{"formula": "HfTaGe4", "sg": "#12", "xc": "r²SCAN", "Ta-site bond length averaged over the 10 nearest neighbours [Å]": 2.792}
{"formula": "ordered TaSi0.5Ge1.5", "sg": "#5", "xc": "r²SCAN", "Ta-site bond length averaged over the 10 nearest neighbours [Å]": 2.795}